Computed values

crystal & space group & system & functional & result \\
\hline
Fe4PtNi & P6/mmm & -2% biaxial strain in the (0001) plane & PET-OMat-S (machine-learned potential) & energy relative to the unstrained cell 19.04 meV/atom; mean in-plane stress, positive in tension -13.08 GPa \\
Ba$_4$AsTe$_3$ & #221 & at the lattice parameters of Ba$_4$AsSe$_3$ & r²SCAN & Poisson's ratio (Hill average) 0.348 \\
cesium beryllium arsenide (CsBe$_4$As$_3$) & #123 & +3% strain applied along the [001] axis & mBEEF & hole mass (harmonic mean over directions) 0.292 m_e; energy relative to the unstrained cell 3.570 meV/atom; uniaxial stress, positive in tension 2.058 GPa \\
SrPdCuZn & R3m & on the lattice of SrNiCuZn & optB88-vdW & density of states within about 0.2 eV of the Fermi level 0.377 states/eV per atom; mean Fermi velocity 6.496 10⁵ m/s \\